Computed values

According to r²SCAN, Ca3Ni4As4 (Immm) has a CIELAB lightness of 72, a colour parameter a* of 3, a color parameter b* of 4 and a C* (CIELAB color) of 5.
According to r²SCAN, Sc5NiIn4 (No. 123) has a CIELAB lightness of 74, a colour parameter a* of -1, a color parameter b* of -3 and a C* (CIELAB color) of 3.